First-principles data

[OFR2] CuScMg2 [P4mm, No. 99], neutral Cu-on-Sc antisite defect (CuSc), 32-atom cell: average DOS within approximately ±0.4 eV of the Fermi level = 0.575 states/eV per atom
[r2SCAN+rVV10] GaTa2C MAX phase [P63/mmc, No. 194], Li atom occupying a Ga lattice site (LiGa), 1 in 8: average DOS within approximately ±0.4 eV of the Fermi level = 0.328 states/eV per atom
[HSE] SnPd2Te3Se3 [Cm, No. 8], neutral Pd vacancy (VPd) (site 1 of 2), 27-atom cell: average DOS within approximately ±0.4 eV of the Fermi level = 0.373 states/eV per atom
[GGA-PBEsol] CaLa3Se4 [Pm-3m], neutral Ca vacancy, 32-atom cell (remark: doubtful): average DOS within approximately ±0.4 eV of the Fermi level = 0.463 states/eV per atom